First-principles data

Sc₃CoAg in Fmmm, orthorhombic by r2SCAN => mean Bader basin volume V_Bader of Sc 13.1 Å^3, mean Bader basin volume V_Bader of Co 27.2 Å^3, mean Bader basin volume V_Bader of Ag 30.5 Å^3
Ca2NbNi3As4 in P-4m2 by r2SCAN => mean Bader basin volume V_Bader of Ca 13.2 Å^3, mean Bader basin volume V_Bader of Nb 16.7 Å^3, mean Bader basin volume V_Bader of Ni 14.5 Å^3, mean Bader basin volume V_Bader of As 21.5 Å^3
Rb2NaTiOF5 in I4mm by r2SCAN => mean Bader basin volume V_Bader of Rb 23.4 Å^3, mean Bader basin volume V_Bader of Na 8.0 Å^3, mean Bader basin volume V_Bader of Ti 6.8 Å^3, mean Bader basin volume V_Bader of O 16.1 Å^3, mean Bader basin volume V_Bader of F 14.8 Å^3
monoclinic Sm₂SiO₄Te by r2SCAN => mean Bader basin volume V_Bader of Sm 16.6 Å^3, mean Bader basin volume V_Bader of Si 2.7 Å^3, mean Bader basin volume V_Bader of O 13.9 Å^3, mean Bader basin volume V_Bader of Te 42.4 Å^3
Ba2Pd5Si4 in Cmce by r2SCAN => mean Bader basin volume V_Bader of Ba 25.8 Å^3, mean Bader basin volume V_Bader of Pd 20.6 Å^3, mean Bader basin volume V_Bader of Si 16.5 Å^3
MgGa₃ in Pm-3m, cubic by r2SCAN => mean Bader basin volume V_Bader of Mg 6.2 Å^3, mean Bader basin volume V_Bader of Ga 21.6 Å^3
Ba₂Ti₁₁O₂₄ in P1, triclinic by r2SCAN => mean Bader basin volume V_Bader of Ba 25.6 Å^3, mean Bader basin volume V_Bader of Ti 6.9 Å^3, mean Bader basin volume V_Bader of O 13.4 Å^3
NaSc(SeO3)2 in Pnma by r2SCAN => mean Bader basin volume V_Bader of Na 9.8 Å^3, mean Bader basin volume V_Bader of Sc 8.4 Å^3, mean Bader basin volume V_Bader of Se 15.5 Å^3, mean Bader basin volume V_Bader of O 15.6 Å^3
CsCl-type RhIn in Pm-3m, cubic by r2SCAN => mean Bader basin volume V_Bader of Rh 18.0 Å^3, mean Bader basin volume V_Bader of In 14.9 Å^3
Y₂Rh₃PtGe₄ in P-4m2, tetragonal by r2SCAN => mean Bader basin volume V_Bader of Y 15.4 Å^3, mean Bader basin volume V_Bader of Rh 20.1 Å^3, mean Bader basin volume V_Bader of Pt 22.0 Å^3, mean Bader basin volume V_Bader of Ge 15.9 Å^3
D022 NbGa₃ by r2SCAN => mean Bader basin volume V_Bader of Nb 15.8 Å^3, mean Bader basin volume V_Bader of Ga 15.6 Å^3
La₄BiAs₂Se in P2/m, monoclinic by r²SCAN+rVV10 => mean Bader basin volume V_Bader of La 23.7 Å^3, mean Bader basin volume V_Bader of Bi 43.5 Å^3, mean Bader basin volume V_Bader of As 36.1 Å^3, mean Bader basin volume V_Bader of Se 35.9 Å^3
Mg₁₄NiBi in P-6m2, hexagonal by r2SCAN => mean Bader basin volume V_Bader of Mg 12.8 Å^3, mean Bader basin volume V_Bader of Ni 48.3 Å^3, mean Bader basin volume V_Bader of Bi 51.0 Å^3
Si₂(CN₂)N₂ in Aea2, orthorhombic by r2SCAN => mean Bader basin volume V_Bader of Si 3.1 Å^3, mean Bader basin volume V_Bader of C 6.6 Å^3, mean Bader basin volume V_Bader of N 18.9 Å^3
HgMn(SeCN)₄ in I-4, tetragonal by r2SCAN => mean Bader basin volume V_Bader of Hg 25.7 Å^3, mean Bader basin volume V_Bader of Mn 13.1 Å^3, mean Bader basin volume V_Bader of C 12.1 Å^3, mean Bader basin volume V_Bader of N 21.7 Å^3, mean Bader basin volume V_Bader of Se 34.8 Å^3
K₂Li₂HfS₄ in C2/m, monoclinic by r2SCAN => mean Bader basin volume V_Bader of K 21.0 Å^3, mean Bader basin volume V_Bader of Li 3.3 Å^3, mean Bader basin volume V_Bader of Hf 12.6 Å^3, mean Bader basin volume V_Bader of S 32.7 Å^3
CaCuN in P4₂/mmc, tetragonal by r2SCAN => mean Bader basin volume V_Bader of Ca 12.8 Å^3, mean Bader basin volume V_Bader of Cu 17.6 Å^3, mean Bader basin volume V_Bader of N 15.0 Å^3
LaPt₂In₂ in I4/mmm, tetragonal by r2SCAN => mean Bader basin volume V_Bader of La 22.4 Å^3, mean Bader basin volume V_Bader of Pt 26.2 Å^3, mean Bader basin volume V_Bader of In 19.2 Å^3
Zr4FeIr in I422 by r2SCAN => mean Bader basin volume V_Bader of Zr 17.9 Å^3, mean Bader basin volume V_Bader of Fe 20.3 Å^3, mean Bader basin volume V_Bader of Ir 27.1 Å^3
Sr5Ag5Zn2 in C2/m by r2SCAN => mean Bader basin volume V_Bader of Sr 22.1 Å^3, mean Bader basin volume V_Bader of Ag 37.0 Å^3, mean Bader basin volume V_Bader of Zn 25.0 Å^3
CrFe₄ in Fmmm, orthorhombic by r2SCAN => mean Bader basin volume V_Bader of Cr 11.2 Å^3, mean Bader basin volume V_Bader of Fe 11.6 Å^3
LaYPtAg in F-43m, cubic by r2SCAN => mean Bader basin volume V_Bader of La 21.6 Å^3, mean Bader basin volume V_Bader of Y 16.5 Å^3, mean Bader basin volume V_Bader of Pt 32.1 Å^3, mean Bader basin volume V_Bader of Ag 26.2 Å^3
CaLaNi₂ in R3m, rhombohedral by r²SCAN+rVV10 => mean Bader basin volume V_Bader of Ca 20.0 Å^3, mean Bader basin volume V_Bader of La 39.6 Å^3, mean Bader basin volume V_Bader of Ni 21.2 Å^3
K₃IO₅ in P4/nmm, tetragonal by r2SCAN => mean Bader basin volume V_Bader of K 19.6 Å^3, mean Bader basin volume V_Bader of I 11.1 Å^3, mean Bader basin volume V_Bader of O 17.6 Å^3